crystal  space group  system  method  remark  result
H-passivated Si(100)-2×1 surface made up of H–Si–Si–H dimers  -  band of the bend of SiH bonded to three Si (the higher in wavenumber of 2 such; one mode per cell) at the reacting site after the step Si-H* + Ir(acac)3 → Si-Ir(acac)2* + Hacac, 1.2 nm² cell  rev-vdW-DF2  the product may have lower forms  harmonic wavenumber 653 1/cm
clean Ru(0001)  -  band of the C-H stretch of CH3 bonded to three Ru (one mode per cell) at the reacting site after the step AlMe2(OiPr) → AlMe(OiPr)* + Me*, 1.0 nm² cell  r2SCAN+rVV10  such values missed their lab check in r2SCAN+rVV10; the product may have lower forms  harmonic wavenumber 2836 1/cm; anharmonic wavenumber estimated from a Morse potential 2693 1/cm; harmonic frequency of the deuterated isotopologue (D replacing H) 2086 1/cm
hydroxylated α-cristobalite SiO2(101) (single silanols, 4.9 OH/nm²)  -  band of the Hf-O stretch of OH bonded to Hf (mixed with the bend of OH bonded to Hf; one mode per cell) at the reacting site after the step Hf-O-H* + SiMe3(NMe2) → Hf-O-SiMe3* + HNMe2 (earlier: HfCl4 binds at O-H and loses Cl as HCl, then H2O replaces the grafted group's Cl with OH, releasing HCl (three times)), 1.6 nm² cell  r2SCAN+rVV10  such values missed their lab check in r2SCAN+rVV10; the product may have lower forms  harmonic wavenumber 623 1/cm
hydroxylated monoclinic HfO2(-111), with 2.3 terminal OH and 2.3 bridging OH per nm²  -  band of the skeletal bend at C bonded to two C and N (mixed with the bend of CH bonded to two C; the highest in wavenumber of 3 such; one mode per cell) at the reacting site after the step OH* + aniline → NHPh* + H2O, 1.3 nm² cell  PBEsol  such values missed their lab check in r2SCAN+rVV10; the product may have lower forms  harmonic wavenumber 745 1/cm
a-Si2N2O with 1.7 NH2, 3.4 OH and 3.4 NH surface sites per nm²  -  band of the O-H stretch of weakly hydrogen-bonded OH bonded to Si (one mode per cell), 1.2 nm² cell  r2SCAN+rVV10  such values missed their lab check in r2SCAN+rVV10; one small patch, and a learned potential made the glass  harmonic wavenumber 3750 1/cm; harmonic frequency of the deuterated isotopologue (D replacing H) 2730 1/cm
cubic BAs  F-43m  interstitial H, charge -1, C3v symmetry, local vibrational mode: the 3rd highest of 4, mostly of atoms other than the defect's H, 2-fold degenerate  r²SCAN  may lie within the host's longitudinal optical band  harmonic wavenumber 745 1/cm; harmonic wavenumber for a supercell of 64 lattice sites with single-k-point sampling 734 1/cm
hexagonal La2O3  -  Al substituting for La adjacent to interstitial H (Al_La–H_i), charge -1, Cs symmetry, local vibrational mode: the highest of 7  PBEsol at r2SCAN's lattice  -  harmonic wavenumber for a supercell of 70 lattice sites with single-k-point sampling 1012 1/cm
Ir(111) with 0.25 ML of O in fcc hollows, (2×2)  -  band of the C-H stretch of CH bonded to two C and Pt (3 modes per cell) at the reacting site after the step Pt(MeCp)Me3 → C9H15Pt* + H* (Pt(MeCp)Me3 dissociates at a C-H bond of the ring's methyl), 1.0 nm² cell  r2SCAN+rVV10  such values missed their lab check in r2SCAN+rVV10; the product may have lower forms  intensity-weighted mean harmonic frequency 3222 1/cm; anharmonic wavenumber estimated from a Morse potential 3097 1/cm; harmonic frequency of the deuterated isotopologue (D replacing H) 2390 1/cm
amorphous InGaZnO4 with a surface OH density of 6.9 nm⁻²  -  band of the Ga-O stretch of OH bonded to Ga (one mode per cell) at the reacting site before the step O-SiH2(NHtBu)* + H2O → O-SiH2(OH)* + tBuNH2 (earlier: SiH2(NHtBu)2 binds at O-H and loses NHtBu as tBuNH2), 1.2 nm² cell  rev-vdW-DF2  such values missed their lab check in r2SCAN+rVV10; one small patch, and a learned potential made the glass  harmonic wavenumber 590 1/cm
hydroxylated α-Al2O3(0001), with 15.3 bridging OH per nm²  -  band of the bend of OH bonded to two Al (mixed with the bend of OH bonded to two Al and Ru; the lower in wavenumber of 2 such; one mode per cell) at the reacting site after the step O-H* + Ru(EtCp)2 → O-Ru(EtCp)* + EtCpH, 1.4 nm² cell  r2SCAN+rVV10  such values missed their lab check in r2SCAN+rVV10; the product may have lower forms; less sure, as it couples to atoms that were held  harmonic wavenumber 595 1/cm
4H-CSi  P6_3mc  Mg substituting for Si adjacent to P substituting for C (Mg_Si–P_C), 4H polytype, charge +1, nearly C3v symmetry, local vibrational mode: the 3rd highest of 3, mostly of atoms other than the defect's Mg, 2-fold degenerate, in a phonon gap  RPBE at r2SCAN's lattice  its lab check passed, but had no case like this; the ground state's spin is unsure  harmonic wavenumber for a supercell of 96 lattice sites with single-k-point sampling 650 1/cm
β-Si3N4(0001) with 6.0 NH2 and 6.0 NH per nm²  -  band of the Si-N stretch of NH2 bonded to Si (mixed with the motion of the slab's own bonds; one mode per cell) at the reacting site after the step N-HfCl3* + N2H4 → N-HfCl2(NHNH2)* + HCl (earlier: HfCl4 binds at N-H and loses Cl as HCl), 1.5 nm² cell  PBEsol  such values missed their lab check in r2SCAN+rVV10; the product may have lower forms  harmonic wavenumber 879 1/cm
wurtzite AlN  P63mc  B on Al's site next to Si on Al's site, charge 0, C1 symmetry, local vibrational mode: the highest of 3, mainly a stretch of N-Si  RPBE at r2SCAN's lattice  -  harmonic wavenumber 949 1/cm
clean Mo(110)  -  band of the antisymmetric C-H stretch of CH3 bonded to three Mo (one mode per cell) at the reacting site after the step Pt(MeCp)Me3 → Pt(MeCp)Me2* + Me*, 1.1 nm² cell  r2SCAN+rVV10  such values missed their lab check in r2SCAN+rVV10; other bonds also changed, which the equation doesn't show; the product may have lower forms  harmonic wavenumber 2706 1/cm; anharmonic wavenumber estimated from a Morse potential 2557 1/cm; harmonic frequency of the deuterated isotopologue (D replacing H) 1992 1/cm
H/Ge(110) (H-capped everywhere but the reacting site)  -  band of the twist of BH2 bonded to two Ge (mixed with the wag of H bonded to B and Ge; one mode per cell) at the reacting site after the step B2H6(g) → BH3* + BH3(g) (at two bonded surface atoms (bare Ge and bare Ge)), 1.4 nm² cell  PBEsol  the product may have lower forms  harmonic wavenumber 917 1/cm
zinc-blende GeSi  F-43m  B substituting for Si adjacent to Sb substituting for Si (B_Si–Sb_Si), an ordered alloy, charge 0, Cs symmetry, local vibrational mode: the 2nd highest of 3  RPBE at r2SCAN's lattice  -  harmonic wavenumber for a supercell of 64 lattice sites with single-k-point sampling 567 1/cm
zinc-blende InP  F-43m  Si on In's site, charge +1, Td symmetry, local vibrational mode: the 2nd highest of 2 found about its light atoms, 3-fold degenerate, in a phonon gap  r²SCAN  its lab check passed, but had no case like this; further local modes may be missing  harmonic wavenumber 209 1/cm; harmonic wavenumber for a supercell of 64 lattice sites with single-k-point sampling 209 1/cm; wavenumber ν̃ in the harmonic approximation (Si-30 replacing Si-28 on the defect's Si site) 207 1/cm